r2SCAN on HSE06 geometries gives the hydrogen–vacancy complex (H_i–V_Si) in diamond cubic Si (Fd-3m, No. 227) (charge 0, spin 1/2, about Cs symmetry, nucleus: Si with 4 Si at 2.36 Å, 5.9 Å from the atom with the most spin, mean of 2 alike) (remark: the isotropic part lacks core polarization) an isotropic part of the ²⁹Si hyperfine tensor of -13.6 MHz and a ²⁹Si anisotropic hyperfine parameter b (with A∥ = a + 2b) of -2.04 MHz.
r2SCAN on HSE06 geometries gives a manganese dopant on a silicon site (Mn_Si) in 4H-SiC (4H polytype, charge -1, spin 2, on the quasi-cubic site of Si, about Cs symmetry, nucleus: Si with 4 C at 1.87 to 1.90 Å, 3.05 Å from the atom with the most spin) (remark: the isotropic part lacks core polarization) an isotropic part of the ²⁹Si hyperfine tensor of -6.72 MHz and a ²⁹Si anisotropic hyperfine parameter b (with A∥ = a + 2b) of -0.79 MHz.
DD-PBE0 on HSE06 geometries gives the fluorine–fluorine complex (F_i–F_i) in α-quartz SiO2 (P3221, No. 154) (charge -1, spin 1/2, about C1 symmetry, nucleus: Si with 4 O at 1.60 to 1.66 Å, 1.66 Å from the atom with the most spin) (remark: this charge is never the stable one; HSE06, which gave the structure, may spread the hole too far; the isotropic part lacks core polarization) an isotropic part of the ²⁹Si hyperfine tensor of 25.0 MHz and a ²⁹Si anisotropic hyperfine parameter b (with A∥ = a + 2b) of -1.28 MHz.
PBEsol on HSE06 geometries gives the carbon–aluminum complex (C_Si–Al_Si) in beta-Si3N4 (charge 0, spin 1/2, about C1 symmetry, nucleus: Si with 4 N at 1.71 to 1.75 Å, 3.32 Å from the atom with the most spin) (remark: the isotropic part lacks core polarization) an isotropic part of the ²⁹Si hyperfine tensor of 6.64 MHz and a ²⁹Si anisotropic hyperfine parameter b (with A∥ = a + 2b) of -0.61 MHz.
DD-PBE0 on HSE06 geometries gives the vacancy–carbon complex (V_Si–C_Si) in zinc-blende SiGe (F-43m, No. 216) (an ordered alloy, charge +1, spin 1/2, about Cs symmetry, nucleus: Si with 4 Ge at 2.39 to 2.47 Å, 2.47 Å from the atom with the most spin, mean of 2 alike) (remark: sensitive to the k-mesh; the isotropic part lacks core polarization) an isotropic part of the ²⁹Si hyperfine tensor of -13.5 MHz and a ²⁹Si anisotropic hyperfine parameter b (with A∥ = a + 2b) of -3.42 MHz.
PBEsol on HSE06 geometries predicts that the hydrogen–oxygen complex (H_i–O_N) in Si2N2O (Cmc21, No. 36) (charge -1, spin 1/2, about C1 symmetry, nucleus: Si with 1 O at 1.76 Å, 3 N at 1.77 to 1.82 Å and 1 Si at 2.48 Å, with the most spin) (remark: this charge is never the stable one; the isotropic part lacks core polarization) has an isotropic part of the ²⁹Si hyperfine tensor of -460 MHz and a ²⁹Si anisotropic hyperfine parameter b (with A∥ = a + 2b) of -25.6 MHz.